## Si4O5N2/Si(001) interface with a nearby oxygen vacancy, 1.3 Å into the Si from interface 2, total charge +1, reaction: Si-H-Si → Si-Si + H on a nearby anion
HISS + transition-state theory with a kT/h prefactor results
remark: one path at one site in one model; the products have a lower arrangement; not checked against measurements
log10 of the zero-point-corrected reverse rate per second (at 125 °C): 3.0
log10 of the zero-point-corrected reverse rate per second (at 400 °C): 7.3

## Si dangling bond with two Si and one O back bonds near the Si(001)/Al2O3 interface, 0.6 Å into the Si from interface 2, the lower (001) face of Si against Al2O3, total charge 0, reaction: Si• + HCl → Si-Cl + H
LC-ωPBE + transition-state theory with a kT/h prefactor results
remark: one path at one site in one model; the released atom ends up bonded, not free; an end point may not be fully relaxed; more than one step, with one saddle converged; not checked against measurements
log10 of the zero-point-corrected reverse rate per second (at 125 °C): -4.5
log10 of the zero-point-corrected reverse rate per second (at 400 °C): 2.8

## Si₂Ge≡Si• defect at the SiO2/Si0.5Ge0.5(001) interface, Si0.5Ge0.5 pseudomorphic to Si, 0.8 Å into the Si0.5Ge0.5 from interface 2, total charge 0, reaction: Si• + NH3 → Si-NH2 + H
r2SCAN+rVV10 + transition-state theory with a kT/h prefactor results
remark: one path at one site in one model; the bonds that change differ from those named; the released atom ends up bonded, not free; not checked against measurements
log10 of the zero-point-corrected reverse rate per second (at 125 °C): 3.2
log10 of the zero-point-corrected reverse rate per second (at 400 °C): 7.4

## As_2O≡Ga• defect near the interface of Al2O3 on cation-ended In0.5Ga0.5As(001), 0.5 Å into the In0.5Ga0.5As from interface 1, the upper cation-terminated (001) face of In0.5Ga0.5As against Al2O3, total charge 0, reaction: among the atoms of Ga• + HCl, a step that breaks As-In, In-O, O-Al and Cl-H and forms In-O, In-Cl, Ga-H and Al-O
r2SCAN+rVV10 + transition-state theory with a kT/h prefactor results
remark: one path at one site in one model; a more direct path may be much lower; an end point may not be fully relaxed; not checked against measurements
log10 of the zero-point-corrected reverse rate per second (at 125 °C): 7.8
log10 of the zero-point-corrected reverse rate per second (at 400 °C): 10.1